GGA-PBE gives tetragonal TaZr4C5 [I4/mmm, tetragonal] (remark: doubtful: it includes the strain energy of another functional's geometry) a formation enthalpy of -0.88 eV per atom.
GGA-PBEsol predicts that ZrNbFe2 [Amm2] has a formation enthalpy of -0.06 eV per atom.
PBE+U predicts that tetragonal Pb2Ni9Gd [P4/mbm, tetragonal] has a formation enthalpy of -0.06 eV per atom.
PET-OMat-S (machine-learned potential) predicts that rhombohedral Hf5SiN8 [R-3m, rhombohedral] has a formation enthalpy of -1.45 eV per atom.
GGA-PBEsol gives trigonal Al7Ge2Si7 [P3m1, trigonal] a formation enthalpy of 0.29 eV per atom.
rev-vdW-DF2 gives trigonal InB2N3 [P3m1, trigonal] a formation enthalpy of -0.09 eV per atom.
GGA-PBE predicts that rhombohedral ordered Hf0.5Zr0.5C [R-3m, rhombohedral] has a formation enthalpy of -0.97 eV per atom.
TPSS gives rhombohedral Fe2BiLaO6 [R3, rhombohedral] (remark: doubtful: it includes the strain energy of another functional's geometry) a formation enthalpy of -1.74 eV per atom.
PBE+D3(BJ) gives orthorhombic ordered WSe1.5Te0.5 [Imm2, orthorhombic] a formation enthalpy of -0.42 eV per atom.
r2SCAN+D4 predicts that InGaSe2 [P-6m2] (remark: doubtful: it includes the strain energy of another functional's geometry) has a formation enthalpy of -0.65 eV per atom.
GGA-PBE gives tetragonal Zn3Se2 [P4mm, tetragonal] (remark: doubtful: it relaxed to a cell whose proportions differ from the given one's by over 8%) a formation enthalpy of -0.25 eV per atom.
PET-MAD-S 1.6 (machine-learned potential) predicts that monoclinic copper indium diselenide (CuInSe2) [C2/m, monoclinic] (remark: doubtful) has a formation enthalpy of -0.38 eV per atom. As measured, CuInSe2 (I-42d) has a formation enthalpy of -200 kJ/mol.
r2SCAN+D3(BJ) gives trigonal WSnS2Se2 [P3m1, trigonal] a formation enthalpy of -0.37 eV per atom.
optB88-vdW predicts that tetragonal ordered InP0.2As0.8 [I-4m2, tetragonal] (remark: doubtful: it includes the strain energy of another functional's geometry) has a formation enthalpy of -0.20 eV per atom.
GGA-PBEsol predicts that tetragonal AlNi6Hf [P4/mmm, tetragonal] (remark: doubtful: it includes the strain energy of another functional's geometry) has a formation enthalpy of -0.48 eV per atom.
GGA-PBE gives monoclinic TaYSe4 [C2/c, monoclinic] a formation enthalpy of -1.10 eV per atom.
PET-OMat-S (machine-learned potential) gives trigonal ordered Ge1.5Si0.5C [P3m1, trigonal] (remark: doubtful: it includes the strain energy of another functional's geometry) a formation enthalpy of 0.34 eV per atom.
GGA-PBE predicts that tetragonal Ag5Ti3 [P4/mmm, tetragonal] (remark: doubtful: it includes the strain energy of another functional's geometry) has a formation enthalpy of 0.09 eV per atom.
rVV10 gives hexagonal ordered In0.5Ga0.5S [P63mc, hexagonal] a formation enthalpy of -0.65 eV per atom.
WC predicts that tetragonal ordered PbZr0.5Ti0.5O3 [I4mm, tetragonal] has a formation enthalpy of -2.55 eV per atom.
SevenNet-l3i5 (machine-learned potential) predicts that tetragonal YBiO2Te [I4mm, tetragonal] has a formation enthalpy of -1.92 eV per atom.
r2SCAN meta-GGA predicts that Zr2V2WRe [C2/m] (remark: doubtful: it includes the strain energy of another functional's geometry) has a formation enthalpy of -0.25 eV per atom.
GGA-PBE predicts that CuPt-ordered In2AsSb [R3m] has a formation enthalpy of -0.18 eV per atom.
GGA-PBEsol gives tetragonal Bi3Ca2Ba3 [P-4m2, tetragonal] (remark: doubtful: it includes the strain energy of another functional's geometry) a formation enthalpy of -0.64 eV per atom.
PET-OMat-S (machine-learned potential) gives hexagonal Fe3LaSi2 [P6/mmm, hexagonal] (remark: not the ground state) a formation enthalpy of -0.43 eV per atom.
DFT-LDA predicts that rhombohedral PbGe4STe4 [R3m, rhombohedral] (remark: doubtful: it includes the strain energy of another functional's geometry) has a formation enthalpy of -0.14 eV per atom.
MS2 predicts that tetragonal PtCoRuTa [P4mm, tetragonal] (remark: doubtful: it includes the strain energy of another functional's geometry) has a formation enthalpy of -0.18 eV per atom.
PBE+D3(BJ) gives orthorhombic SnCP2H5I3 [Amm2, orthorhombic] (remark: doubtful: it includes the strain energy of another functional's geometry) a formation enthalpy of -0.03 eV per atom.
r2SCAN meta-GGA predicts that trigonal ordered In0.5Ga0.5S0.125Se0.875 [P3m1, trigonal] (remark: doubtful: it includes the strain energy of another functional's geometry) has a formation enthalpy of -0.65 eV per atom.
r2SCAN meta-GGA gives hexagonal GaCuLi6 [P-6m2, hexagonal] a formation enthalpy of -0.08 eV per atom.
PET-OMAD-S (machine-learned potential) predicts that B1 zirconium mononitride has a formation enthalpy of -1.97 eV per atom. Measurements on it find a formation enthalpy of -1.8928 eV/atom (298.15 K).
r2SCAN+rVV10 predicts that NbMo3Se8 [Pm] (remark: doubtful: it includes the strain energy of another functional's geometry) has a formation enthalpy of -0.68 eV per atom.